Within r²SCAN, a (101)-oriented surface of Au2 Ta1 (Immm) is found to have a work function Φ of 4.97 eV.
A (110)-oriented surface of Nb3 V1 (Fm-3m) was studied in r²SCAN+rVV10, where its work function Φ equals 4.62 eV.
Within r²SCAN, the (011) surface of Y4Hf4N9 (Immm) is found to have a work function Φ of 2.82 eV.
A (0001)-oriented surface of Ga2 Ge1 Ni3 (P-6m2) (different cut, spin-unpolarized) was studied in r²SCAN, where its work function Φ equals 4.66 eV.
Within r²SCAN, a (112)-oriented surface of Al1 Li1 Pt2 (P4/mmm) is found to have a work function Φ of 4.19 eV.
The (001) surface of LuTe3 (P21) was studied in r²SCAN+rVV10, where its work function Φ equals 6.23 eV.
Within PBEsol, the (111) surface of Au2HfAl (Fm-3m) is found to have a work function Φ of 4.62 eV.
A (150)-oriented surface of B1 Ni1 Ta1 (Cmcm) (ISPIN = 1) was studied in r²SCAN, where its work function Φ equals 4.68 eV.